Relaxed structures from a DFT study of interstitial H in amorphous In-Y oxide (In:Y = 5:1)

They can include metastable forms and reference structures, such as a clean host or a free molecule. Learned potentials proposed many of the starting structures, and made any amorphous part.

A periodic cell (HIn50O90Y10, charge +1), relaxed in r2SCAN:
151
Lattice="12.629 0 0 0 12.629 0 0 0 12.629" pbc="T T T"
O 2.995 7.392 0.137
In 10.054 8.842 0.206
O 9.36 3.874 0.545
In 6.901 6.813 0.533
O 1.112 12.473 0.487
O 12.267 8.108 0.558
O 5.645 8.415 0.644
O 11.811 5.159 0.712
In 0.17 10.293 0.673
In 1.058 4.114 0.779
O 9.144 7.041 0.764
O 10.923 1.36 1.088
O 3.097 3.643 1.069
Y 3.183 11.945 1.193
O 7.371 11.931 1.176
In 3.591 5.739 1.307
In 9.216 0.252 1.382
In 3.788 8.854 1.442
In 7.565 3.63 1.503
O 2.047 9.953 1.538
In 6.791 9.959 1.465
O 5.626 2.845 1.668
In 10.873 3.545 1.924
In 12.597 0.59 2.044
In 6.159 0.714 2.04
O 1.495 5.823 2.071
O 7.161 5.63 2.223
In 12.117 6.773 2.215
O 4.87 10.653 2.249
O 0.327 2.834 2.303
O 8.004 1.713 2.411
O 4.183 0.81 2.497
O 10.538 8.526 2.576
O 12.348 10.963 2.62
In 9.012 7.029 2.828
In 3.877 2.936 2.942
O 7.526 8.642 2.89
O 10.573 5.524 3.121
O 4.034 5.249 3.291
O 3.165 8.202 3.437
O 2.497 11.749 3.489
O 9.767 12.104 3.502
Y 1.449 9.777 3.787
In 10.725 10.188 3.821
O 10.773 2.825 3.936
In 2.194 6.269 4.042
O 0.354 7.529 4.023
O 0.065 0.707 4.089
O 7.953 3.865 4.072
O 6.443 12.619 4.12
Y 6.239 5.301 4.277
In 4.542 11.482 4.302
In 0.35 3.035 4.443
O 2.497 2.379 4.466
O 5.333 3.168 4.478
In 7.23 2.012 4.587
In 9.785 4.455 4.82
O 8.349 6.633 4.759
In 7.239 8.537 4.948
In 1.914 0.397 5
In 10.832 0.881 5.035
In 8.103 11.725 5.034
O 0.931 4.9 5.081
O 9.04 9.894 5.18
O 5.581 7.075 5.348
O 12.291 9.735 5.314
In 4.05 8.462 5.431
O 5.693 9.975 5.377
O 2.885 10.222 5.596
O 8.844 1.007 5.71
In 11.941 7.321 5.823
O 3.863 0.232 5.976
In 4.156 2.441 6.062
O 2.669 6.888 6.053
O 12.107 2.185 6.218
O 10.688 5.534 6.327
H 9.059 2.412 6.423
O 6.224 1.793 6.494
O 9.047 3.351 6.74
O 7.058 5.352 6.834
O 10.728 11.861 6.758
In 8.81 6.585 6.868
O 1.148 12.434 6.93
O 10.399 8.093 7.053
O 7.64 8.377 7.074
In 12.573 10.667 7.146
O 7.543 11.363 7.126
O 2.408 2.848 7.231
Y 1.559 5.01 7.155
O 4.909 3.981 7.533
In 3.018 11.461 7.471
In 7.022 3.396 7.646
In 5.196 6.197 7.557
Y 9.327 9.951 7.608
O 0.36 7.07 7.661
O 4.483 8.282 7.654
In 6.112 9.644 7.805
In 6.183 0.224 7.874
In 9.631 0.43 8.088
Y 0.403 1.727 8.119
In 2.341 7.867 8.061
O 1.762 9.911 8.213
O 0.004 4.08 8.393
Y 10.389 4.09 8.446
O 4.893 11.24 8.427
O 7.848 1.222 8.623
O 3.117 5.856 8.604
O 11.507 9.772 8.73
O 10.822 1.906 8.875
O 9.445 6.215 8.898
In 3.637 3.016 9.009
In 11.308 7.601 9.054
O 4.954 1.396 9.194
O 7.559 9.502 9.442
O 7.881 3.645 9.518
O 9.589 11.446 9.517
O 5.937 6.508 9.588
O 2.517 12.197 9.69
O 1.764 2.521 9.827
In 8.014 7.533 9.968
O 2.448 8.059 10.214
O 12.34 0.287 10.39
In 0.423 4.289 10.444
In 2.332 10.176 10.403
O 12.183 6.385 10.546
In 11.48 10.989 10.475
In 4.486 12.379 10.544
In 7.541 1.643 10.643
O 10.85 3.943 10.629
O 4.432 4.059 10.604
In 6.521 4.705 10.668
Y 3.81 6.308 10.763
O 9.987 8.066 10.785
O 6.543 12.38 10.753
In 8.091 11.053 10.96
In 1.553 0.98 11.279
Y 10.936 1.833 11.328
O 0.503 9.832 11.261
O 7.887 6.054 11.454
O 1.839 5.309 11.626
In 1.001 7.396 11.746
O 9.059 0.679 11.75
Y 10.18 5.665 11.831
O 3.729 10.826 11.857
O 0.315 2.679 12.011
O 6.698 2.985 11.97
O 3.625 1.059 12.085
In 4.596 2.912 12.393
O 8.117 9.634 12.446
O 5.208 5.597 12.533
O 10.827 10.795 12.521

A periodic cell (HIn50O90Y10, charge +1), relaxed in HSE06:
151
Lattice="12.629 0 0 0 12.629 0 0 0 12.629" pbc="T T T"
O 2.994 7.381 0.149
In 10.033 8.84 0.184
In 6.891 6.801 0.538
O 1.123 12.487 0.503
O 9.362 3.892 0.566
O 12.282 8.091 0.556
O 11.805 5.158 0.718
O 5.652 8.404 0.692
In 0.179 10.265 0.678
In 1.045 4.115 0.782
O 9.128 7.056 0.76
O 10.928 1.369 1.109
O 3.081 3.644 1.07
Y 3.182 11.933 1.191
In 3.579 5.727 1.302
O 7.385 11.943 1.264
In 9.187 0.326 1.375
In 7.528 3.619 1.42
In 3.787 8.842 1.457
O 2.059 9.953 1.541
In 6.793 9.969 1.467
O 5.602 2.838 1.658
In 10.871 3.559 1.936
In 12.587 0.579 2.044
In 6.15 0.718 2.082
O 1.484 5.817 2.079
O 7.162 5.591 2.202
In 12.124 6.779 2.218
O 0.314 2.845 2.302
O 4.87 10.648 2.254
O 7.975 1.764 2.422
O 4.171 0.814 2.464
O 10.551 8.535 2.572
O 12.364 10.954 2.613
In 9.03 7.049 2.821
In 3.871 2.932 2.939
O 7.556 8.66 2.874
O 10.572 5.541 3.116
O 4.022 5.245 3.275
O 3.146 8.196 3.437
O 2.515 11.738 3.507
O 9.798 12.134 3.514
Y 1.457 9.783 3.793
In 10.736 10.206 3.803
O 10.781 2.857 3.944
In 2.189 6.265 4.042
O 0.344 7.518 4.04
O 0.067 0.712 4.079
O 6.444 0.004 4.15
O 7.936 3.888 4.19
Y 6.236 5.305 4.25
In 4.543 11.466 4.314
In 0.365 3.038 4.431
O 2.498 2.367 4.46
O 5.317 3.161 4.478
In 7.226 2.028 4.607
O 8.361 6.65 4.741
In 9.787 4.475 4.816
In 7.24 8.547 4.913
In 1.913 0.395 4.992
In 10.833 0.911 5.028
In 8.136 11.759 5.03
O 0.962 4.882 5.089
O 9.055 9.926 5.154
O 5.6 7.098 5.262
O 12.3 9.764 5.311
In 4.056 8.442 5.415
O 5.69 9.966 5.366
O 2.906 10.204 5.596
O 8.853 1.035 5.693
In 11.946 7.321 5.834
O 3.856 0.235 5.969
O 2.684 6.876 6.048
In 4.157 2.438 6.061
O 12.132 2.185 6.199
O 10.68 5.549 6.316
O 6.232 1.818 6.52
H 9.056 2.428 6.462
O 9.049 3.357 6.794
In 8.804 6.604 6.844
O 10.723 11.867 6.795
O 7.033 5.401 6.861
O 1.158 12.427 6.924
O 7.662 8.405 7.019
O 10.412 8.097 7.058
In 12.58 10.67 7.148
O 7.546 11.355 7.106
O 2.428 2.855 7.236
Y 1.584 5.019 7.153
O 4.897 3.98 7.544
In 3.028 11.454 7.463
In 7.013 3.442 7.632
In 5.178 6.188 7.592
O 4.506 8.259 7.627
Y 9.339 9.959 7.561
O 0.371 7.073 7.653
In 6.115 9.645 7.738
In 6.211 0.228 7.864
Y 0.43 1.749 8.09
In 2.351 7.87 8.057
In 9.678 0.416 8.158
O 1.779 9.903 8.202
O 0.027 4.09 8.391
Y 10.422 4.1 8.439
O 4.918 11.242 8.387
O 3.121 5.878 8.601
O 7.879 1.148 8.666
O 11.519 9.777 8.733
O 10.868 1.916 8.875
O 9.428 6.209 8.862
In 3.65 2.977 9.018
In 11.298 7.608 9.053
O 4.969 1.37 9.2
O 7.518 9.43 9.411
O 7.789 3.602 9.525
O 5.92 6.487 9.611
O 9.575 11.409 9.553
O 2.532 12.172 9.679
O 1.766 2.494 9.815
In 8.007 7.476 9.952
O 2.456 8.058 10.215
O 12.322 0.264 10.436
In 0.418 4.291 10.441
In 2.34 10.17 10.403
O 12.177 6.401 10.534
In 11.483 10.969 10.491
In 4.486 12.372 10.542
O 4.402 4.042 10.617
O 10.846 3.961 10.62
In 7.526 1.628 10.656
In 6.486 4.693 10.686
Y 3.791 6.294 10.771
O 9.957 8.042 10.776
O 6.539 12.358 10.816
In 8.006 10.945 10.869
In 1.54 0.97 11.275
Y 10.95 1.851 11.332
O 0.524 9.828 11.267
O 7.874 6.03 11.462
O 1.817 5.316 11.618
In 0.999 7.395 11.734
O 9.067 0.816 11.801
O 3.73 10.831 11.846
Y 10.175 5.656 11.854
O 0.325 2.698 11.995
O 6.665 2.974 11.976
O 3.607 1.053 12.06
In 4.564 2.888 12.398
O 8.105 9.66 12.445
O 5.194 5.606 12.528
O 10.857 10.741 12.515

A periodic cell (HIn50O90Y10, charge -1), relaxed in r2SCAN:
151
Lattice="12.629 0 0 0 12.629 0 0 0 12.629" pbc="T T T"
O 2.993 7.387 0.141
In 10.049 8.795 0.22
In 6.886 6.759 0.547
O 1.112 12.449 0.517
O 9.277 3.88 0.618
O 12.268 8.088 0.569
O 11.767 5.134 0.72
O 5.674 8.406 0.674
In 0.172 10.266 0.674
In 1.022 4.1 0.773
O 9.131 6.991 0.774
O 3.067 3.602 1.043
O 10.928 1.36 1.101
Y 3.194 11.919 1.211
O 7.351 11.959 1.249
In 3.567 5.705 1.286
In 9.21 0.256 1.4
In 3.801 8.837 1.445
O 2.049 9.932 1.547
In 6.802 9.972 1.48
O 5.659 2.856 1.622
In 7.579 3.695 1.783
In 10.842 3.53 1.947
In 12.584 0.565 2.07
In 6.181 0.775 2.131
O 1.473 5.805 2.062
In 12.08 6.747 2.233
O 0.307 2.832 2.32
O 7.097 5.705 2.331
O 4.862 10.629 2.282
O 4.176 0.81 2.456
O 8.05 1.71 2.505
O 10.536 8.473 2.58
O 12.348 10.933 2.617
In 3.855 2.909 2.896
In 8.976 6.976 2.852
O 7.633 8.73 2.907
O 10.546 5.466 3.152
O 3.99 5.193 3.26
O 3.161 8.188 3.427
O 2.486 11.766 3.49
O 9.775 12.062 3.482
Y 1.458 9.771 3.795
In 10.736 10.147 3.823
O 10.752 2.796 3.964
In 2.206 6.269 4.035
O 0.342 7.525 4.01
O 0.057 0.686 4.11
O 7.906 3.892 4.083
O 6.436 12.624 4.178
O 5.408 2.947 4.305
In 4.545 11.487 4.334
In 0.332 3.055 4.447
O 2.474 2.394 4.464
Y 6.046 5.211 4.497
In 7.327 2.005 4.723
O 8.386 6.628 4.81
In 9.755 4.4 4.911
In 7.266 8.519 4.939
In 1.929 0.414 5.015
In 8.091 11.661 5
In 10.825 0.89 5.073
O 0.939 4.918 5.085
O 5.614 7.189 5.187
O 9.085 9.877 5.215
O 12.331 9.766 5.306
In 4.055 8.484 5.43
O 5.739 10.004 5.401
O 2.933 10.265 5.581
O 8.834 0.884 5.75
In 12.031 7.236 5.866
O 3.901 0.256 5.986
In 4.181 2.581 5.97
O 2.511 7.086 6.027
O 12.172 2.179 6.228
O 4.223 4.735 6.183
O 10.767 5.547 6.323
O 6.181 1.958 6.586
O 9.137 3.45 6.771
O 10.768 11.87 6.767
O 6.99 5.324 6.854
In 8.835 6.549 6.876
O 1.179 12.434 6.943
Y 1.884 4.939 7.057
O 10.438 8.087 7.064
O 7.669 8.355 7.078
In 12.585 10.668 7.149
O 7.536 11.36 7.135
O 2.577 2.744 7.334
In 5.135 6.14 7.534
In 3.043 11.476 7.483
O 4.503 8.249 7.627
Y 9.354 9.947 7.603
In 7.294 3.381 7.738
O 0.376 7.049 7.733
In 6.147 0.239 7.805
In 6.135 9.629 7.77
In 9.598 0.509 7.982
Y 0.458 1.715 8.141
In 2.325 7.865 8.068
O 1.778 9.918 8.204
O 0.182 4.051 8.336
Y 10.514 4.076 8.357
O 4.915 11.209 8.425
H 5.471 3.775 8.45
O 7.807 1.212 8.628
O 3.178 5.865 8.641
O 11.519 9.773 8.741
O 10.88 1.876 8.858
O 9.458 6.19 8.891
In 3.723 2.887 9.103
In 11.312 7.588 9.059
O 4.968 1.26 9.257
O 7.569 9.461 9.442
O 9.593 11.486 9.48
O 5.942 6.456 9.579
O 8.121 3.613 9.655
O 2.546 12.155 9.716
O 1.811 2.462 9.866
In 7.999 7.477 9.947
O 2.454 8.045 10.217
O 12.372 0.261 10.408
In 0.477 4.286 10.401
In 2.329 10.152 10.405
In 11.47 10.989 10.471
O 10.944 3.925 10.612
In 6.532 4.616 10.601
O 12.172 6.377 10.562
In 4.531 12.28 10.586
In 7.582 1.573 10.67
O 4.349 4.059 10.674
Y 3.837 6.298 10.782
O 9.961 8.037 10.791
O 6.579 12.309 10.84
In 8.131 10.989 10.925
In 1.572 0.945 11.315
Y 10.968 1.817 11.295
O 0.502 9.813 11.261
O 7.851 6.013 11.449
O 1.828 5.311 11.642
In 0.993 7.379 11.749
O 9.111 0.658 11.781
Y 10.135 5.594 11.807
O 6.611 2.904 11.855
O 3.737 10.751 11.884
O 0.334 2.648 12.016
O 3.632 0.989 12.1
In 4.593 2.853 12.398
O 5.193 5.596 12.548
O 8.14 9.651 12.479
O 10.835 10.75 12.51

A periodic cell (HIn50O90Y10, charge -1), relaxed in HSE06:
151
Lattice="12.629 0 0 0 12.629 0 0 0 12.629" pbc="T T T"
O 2.994 7.371 0.161
In 10.036 8.801 0.198
O 1.13 12.472 0.521
In 6.872 6.756 0.563
O 12.295 8.078 0.565
O 9.261 3.913 0.691
O 11.762 5.139 0.735
O 5.682 8.409 0.723
In 0.189 10.245 0.656
In 1.013 4.107 0.778
O 9.128 7.016 0.771
O 10.929 1.373 1.122
O 3.058 3.614 1.054
Y 3.2 11.915 1.202
In 3.56 5.701 1.307
O 7.346 11.991 1.291
In 9.181 0.327 1.401
In 3.802 8.828 1.468
O 2.067 9.944 1.538
In 6.806 9.997 1.48
O 5.669 2.888 1.63
In 7.576 3.721 1.856
In 10.851 3.547 1.97
In 12.572 0.548 2.061
O 1.456 5.806 2.082
In 6.17 0.796 2.171
In 12.084 6.768 2.242
O 0.295 2.857 2.327
O 7.109 5.73 2.346
O 4.864 10.632 2.294
O 4.161 0.855 2.374
O 8.028 1.731 2.548
O 10.563 8.49 2.567
O 12.36 10.951 2.569
In 8.996 7.004 2.846
In 3.851 2.918 2.904
O 7.692 8.784 2.888
O 10.553 5.489 3.167
O 3.962 5.185 3.272
O 3.129 8.183 3.426
O 2.52 11.774 3.503
O 9.8 12.093 3.481
Y 1.474 9.802 3.789
In 10.763 10.175 3.795
O 10.752 2.823 3.981
In 2.184 6.276 4.043
O 0.064 0.701 4.091
O 7.874 3.903 4.122
O 0.317 7.525 4.054
O 6.433 12.62 4.2
O 5.392 2.924 4.316
In 0.337 3.064 4.444
In 4.552 11.454 4.365
O 2.471 2.401 4.472
Y 6.011 5.218 4.527
In 7.317 2.01 4.754
O 8.43 6.654 4.803
In 9.731 4.407 4.911
In 7.284 8.537 4.893
In 1.926 0.42 5.009
O 5.632 7.235 5.001
In 8.123 11.689 4.991
In 10.835 0.901 5.064
O 0.921 4.928 5.114
O 9.117 9.914 5.186
O 12.374 9.924 5.244
In 4.067 8.448 5.42
O 5.757 9.995 5.416
O 2.977 10.242 5.571
O 8.849 0.903 5.74
In 12.045 7.104 5.881
O 3.885 0.255 5.974
In 4.181 2.572 5.982
O 2.527 7.062 6.032
O 12.194 2.169 6.208
O 4.242 4.737 6.191
O 10.744 5.506 6.345
O 6.181 1.962 6.61
O 9.106 3.474 6.784
O 10.771 11.88 6.79
O 6.966 5.362 6.855
In 8.83 6.57 6.858
O 1.195 12.435 6.943
O 10.483 8.072 7.036
O 7.705 8.388 7.012
Y 1.9 4.928 7.071
In 12.603 10.674 7.133
O 7.573 11.365 7.129
O 2.601 2.763 7.352
Y 9.39 9.941 7.533
In 3.054 11.473 7.476
In 5.115 6.079 7.614
O 4.545 8.188 7.591
In 7.273 3.409 7.743
O 0.39 7.027 7.739
In 6.143 9.613 7.708
In 6.179 0.229 7.813
In 9.604 0.483 8.008
Y 0.452 1.727 8.122
In 2.337 7.853 8.064
O 1.803 9.899 8.179
O 0.17 4.046 8.346
H 5.436 3.784 8.448
Y 10.487 4.066 8.365
O 4.94 11.195 8.371
O 7.826 1.198 8.641
O 3.163 5.86 8.657
O 11.535 9.775 8.72
O 10.886 1.869 8.851
O 9.438 6.202 8.857
In 11.305 7.587 9.049
In 3.71 2.841 9.141
O 4.963 1.232 9.238
O 7.505 9.368 9.419
O 9.574 11.442 9.495
O 5.923 6.408 9.622
O 8.072 3.615 9.651
O 2.568 12.121 9.695
O 1.788 2.426 9.852
In 7.997 7.419 9.951
O 2.468 8.037 10.218
O 12.358 0.239 10.434
In 0.445 4.29 10.402
In 2.347 10.139 10.398
In 11.469 10.969 10.462
O 10.915 3.931 10.62
In 6.511 4.59 10.648
O 12.158 6.39 10.555
In 4.533 12.279 10.581
In 7.584 1.548 10.672
O 4.319 4.036 10.696
Y 3.814 6.268 10.808
O 9.937 8.032 10.774
In 8.057 10.874 10.832
O 6.59 12.274 10.811
O 0.526 9.812 11.247
In 1.557 0.936 11.312
Y 10.982 1.819 11.295
O 7.841 5.992 11.476
O 1.795 5.312 11.636
In 0.991 7.374 11.735
O 9.122 0.779 11.824
O 6.555 2.846 11.821
Y 10.126 5.58 11.856
O 3.748 10.762 11.868
O 0.337 2.67 12.005
O 3.617 0.992 12.061
In 4.573 2.832 12.425
O 8.134 9.68 12.476
O 10.867 10.703 12.481
O 5.181 5.603 12.563

A periodic cell (In50O90Y10), relaxed in r2SCAN:
150
Lattice="12.629 0 0 0 12.629 0 0 0 12.629" pbc="T T T"
O 2.987 7.391 0.129
In 10.012 8.814 0.237
O 9.342 3.835 0.471
O 1.085 12.467 0.535
In 6.869 6.748 0.554
O 12.243 8.109 0.563
O 5.637 8.372 0.639
O 11.754 5.171 0.711
In 0.137 10.282 0.679
In 0.995 4.124 0.772
O 9.108 6.993 0.776
O 3.04 3.619 1.009
O 10.9 1.364 1.089
Y 3.161 11.918 1.193
In 3.546 5.712 1.273
O 7.362 11.921 1.273
In 9.195 0.257 1.387
In 7.499 3.613 1.386
In 3.777 8.838 1.441
O 2.024 9.933 1.533
In 6.779 9.934 1.463
O 5.569 2.784 1.564
In 10.809 3.546 1.925
O 1.459 5.828 2.044
In 12.546 0.583 2.078
In 6.148 0.74 2.076
O 7.114 5.545 2.246
In 12.055 6.765 2.224
O 4.846 10.624 2.233
O 0.286 2.843 2.307
O 7.998 1.774 2.408
O 4.157 0.758 2.491
O 10.485 8.476 2.585
O 12.325 10.931 2.631
In 3.823 2.885 2.857
In 8.949 6.938 2.853
O 7.516 8.611 2.882
O 10.525 5.461 3.136
O 3.986 5.197 3.249
O 3.158 8.195 3.423
O 2.453 11.749 3.476
O 9.75 12.082 3.473
Y 1.429 9.765 3.786
In 10.702 10.159 3.814
O 10.741 2.797 3.934
In 2.182 6.281 4.018
O 0.329 7.532 3.996
O 6.422 0.007 4.144
O 0.025 0.695 4.116
O 5.37 2.953 4.272
O 7.893 3.907 4.283
In 4.52 11.502 4.281
O 2.462 2.376 4.444
In 0.324 3.055 4.433
Y 6.075 5.181 4.441
In 7.29 1.999 4.623
O 8.314 6.624 4.811
In 9.786 4.396 4.915
In 7.227 8.511 4.947
In 1.903 0.401 4.996
In 8.073 11.676 4.982
In 10.783 0.926 5.072
O 0.986 4.891 5.075
O 9.035 9.874 5.186
O 5.58 7.119 5.325
O 12.283 9.726 5.324
O 5.689 9.988 5.324
In 4.038 8.498 5.416
O 2.882 10.266 5.578
O 8.78 0.906 5.725
In 4.158 2.545 5.935
In 11.994 7.35 5.862
O 3.9 0.253 5.963
O 2.533 7.064 6.019
O 12.15 2.207 6.225
O 10.762 5.622 6.289
O 4.262 4.64 6.366
O 6.16 2.019 6.599
O 9.326 3.396 6.791
O 10.74 11.895 6.751
In 8.819 6.57 6.883
O 1.154 12.437 6.921
Y 1.947 4.943 7.038
O 7.007 5.274 6.963
O 10.381 8.131 7.082
O 7.62 8.359 7.095
In 12.556 10.683 7.147
O 7.468 11.346 7.092
O 2.551 2.674 7.324
In 3.026 11.473 7.45
In 5.159 6.25 7.476
In 7.464 3.315 7.612
O 4.462 8.344 7.631
Y 9.309 9.985 7.61
O 0.342 7.132 7.717
In 6.153 0.267 7.761
In 6.11 9.67 7.797
In 9.654 0.55 8.01
Y 0.437 1.709 8.122
In 2.298 7.9 8.062
O 1.749 9.954 8.213
O 0.254 4.088 8.32
Y 10.647 4.169 8.305
O 4.897 11.287 8.428
O 7.832 1.189 8.601
O 3.171 5.952 8.62
O 11.488 9.818 8.744
O 10.907 1.936 8.874
O 9.464 6.21 8.9
In 3.587 2.75 9.115
In 11.302 7.644 9.062
O 5.089 1.384 9.281
O 7.567 9.529 9.442
O 5.927 6.529 9.55
O 9.571 11.522 9.481
O 7.921 3.582 9.597
O 2.532 12.236 9.675
O 1.72 2.467 9.895
In 8.002 7.544 9.943
O 2.431 8.094 10.225
O 12.315 0.287 10.449
In 0.465 4.32 10.402
In 2.284 10.209 10.383
O 4.431 4.053 10.453
In 11.429 11.018 10.491
In 7.487 1.62 10.635
O 10.928 3.988 10.56
In 6.524 4.718 10.581
O 12.183 6.414 10.552
In 4.501 12.326 10.559
Y 3.81 6.342 10.732
O 9.961 8.066 10.799
O 6.529 12.36 10.9
In 8.117 11.07 10.955
Y 10.902 1.892 11.304
O 0.47 9.861 11.263
In 1.501 0.963 11.352
O 7.852 6.066 11.435
O 1.852 5.317 11.616
O 9.037 0.693 11.752
Y 10.158 5.659 11.772
In 0.992 7.409 11.753
O 6.663 3.025 11.925
O 3.69 10.809 11.852
O 3.604 1.069 12.046
O 0.277 2.691 12.022
In 4.564 2.945 12.321
O 8.102 9.651 12.448
O 5.163 5.53 12.493
O 10.785 10.776 12.536

A periodic cell (HIn50O90Y10, charge +1), relaxed in r2SCAN:
151
Lattice="12.629 0 0 0 12.629 0 0 0 12.629" pbc="T T T"
O 2.999 7.426 0.103
In 10.059 8.845 0.254
O 9.391 3.797 0.453
In 6.912 6.809 0.53
O 1.108 12.467 0.512
O 12.254 8.11 0.585
O 5.672 8.425 0.601
O 11.755 5.163 0.748
In 0.183 10.288 0.681
In 0.985 4.102 0.791
O 9.135 7.025 0.785
O 3.03 3.598 1.026
O 10.907 1.368 1.118
In 7.522 3.559 1.241
In 3.495 5.705 1.199
Y 3.18 11.918 1.184
O 7.367 11.951 1.291
In 9.206 0.266 1.439
In 3.818 8.842 1.431
O 2.06 9.922 1.548
In 6.805 9.949 1.499
O 5.58 2.84 1.619
In 10.803 3.55 1.969
O 1.453 5.835 2.028
In 12.573 0.572 2.06
In 6.142 0.746 2.108
O 7.224 5.495 2.146
In 12.063 6.761 2.232
O 0.273 2.838 2.326
O 4.871 10.626 2.258
O 4.148 0.793 2.463
O 7.988 1.826 2.481
O 10.503 8.489 2.614
O 12.362 10.927 2.64
In 3.79 2.873 2.888
In 9.004 6.947 2.863
O 7.432 8.497 2.882
O 3.946 5.211 3.188
O 10.525 5.444 3.184
O 3.221 8.158 3.425
O 2.491 11.734 3.497
O 9.762 12.086 3.471
Y 1.482 9.754 3.785
In 10.739 10.18 3.827
O 10.697 2.793 3.964
Y 6.052 5.245 4.001
In 2.169 6.267 3.997
O 0.364 7.544 3.989
O 0.032 0.69 4.103
O 6.402 12.606 4.14
In 4.529 11.423 4.322
In 0.338 3.019 4.449
O 5.277 3.116 4.383
O 2.464 2.347 4.458
In 7.284 2.027 4.64
O 7.771 4.017 4.603
O 8.385 6.664 4.839
In 1.897 0.38 5.002
In 9.788 4.361 5.01
O 0.963 4.88 5.048
In 7.288 8.49 4.975
In 8.071 11.687 5.001
In 10.797 0.898 5.059
O 9.047 9.884 5.163
O 12.331 9.731 5.333
O 5.714 9.864 5.331
O 5.564 6.836 5.434
In 4.1 8.381 5.42
O 2.958 10.188 5.579
O 8.808 0.902 5.715
In 12.03 7.418 5.841
O 3.865 0.212 5.984
In 4.192 2.436 6.029
O 2.611 6.923 6.018
O 12.138 2.185 6.228
H 7.337 5.176 6.195
O 10.814 5.633 6.315
O 6.207 1.764 6.474
O 10.73 11.882 6.77
O 9.19 3.361 6.873
In 9.03 6.725 6.897
O 1.155 12.437 6.938
Y 1.558 5.028 7.127
O 7.3 5.424 7.138
O 10.503 8.235 7.09
O 7.686 8.384 7.107
O 7.471 11.313 7.102
O 2.495 2.908 7.207
In 12.557 10.691 7.169
O 5.109 3.973 7.538
In 3.018 11.446 7.466
In 5.195 6.153 7.563
O 4.508 8.26 7.633
In 7.237 3.228 7.657
O 0.391 7.095 7.697
Y 9.329 10.049 7.658
In 6.134 0.186 7.828
In 6.131 9.616 7.836
In 9.622 0.608 7.963
In 2.368 7.877 8.043
Y 0.419 1.738 8.145
O 1.756 9.908 8.192
O 0.067 4.072 8.392
Y 10.44 4.127 8.447
O 4.881 11.198 8.448
O 7.79 1.19 8.613
O 3.157 5.838 8.563
O 11.52 9.837 8.793
O 10.87 1.92 8.923
O 9.545 6.289 8.936
In 3.7 3.029 8.968
In 11.369 7.675 9.111
O 4.955 1.365 9.189
O 7.595 9.522 9.473
O 9.579 11.559 9.495
O 7.952 3.596 9.59
O 5.953 6.52 9.571
O 2.511 12.187 9.68
O 1.819 2.524 9.82
In 8.058 7.553 9.98
O 2.465 8.059 10.187
O 12.353 0.316 10.439
In 0.476 4.293 10.441
In 2.316 10.175 10.391
In 11.46 11.052 10.511
In 4.486 12.352 10.538
In 7.54 1.608 10.643
O 10.918 3.974 10.646
O 4.446 4.075 10.581
In 6.534 4.705 10.601
O 12.222 6.409 10.567
Y 3.83 6.33 10.736
O 10.007 8.092 10.839
O 6.533 12.369 10.828
In 8.133 11.089 10.979
In 1.563 0.986 11.286
O 0.499 9.813 11.27
Y 10.919 1.876 11.353
O 7.89 6.047 11.441
O 1.868 5.322 11.651
O 9.039 0.682 11.8
Y 10.201 5.684 11.809
In 1.012 7.428 11.764
O 6.656 2.978 11.925
O 3.715 10.807 11.853
O 0.328 2.678 12.004
O 3.616 1.034 12.073
In 4.546 2.896 12.349
O 5.198 5.605 12.529
O 8.149 9.693 12.498
O 10.84 10.806 12.55
